Computed values

formula  system  functional  interatomic distance of the Ir-Ir pair the load elongates most, at the ideal strength point [angstrom]  radius of the largest void at peak stress, measured to the nearest nucleus [angstrom]  largest shear offset between neighbouring atoms at the highest stress [angstrom]
the Σ3 (112)[1-10] symmetric tilt grain boundary in CsCl-type IrAl  pulled along its normal at 0 K with the lateral lattice held, 40-site bicrystal 4.2 Å across at its narrowest with boundaries 12 Å apart, 450 eV cutoff, strain counted from the clean bicrystal's length  DFT-r2SCAN  3.19  2.0  0.1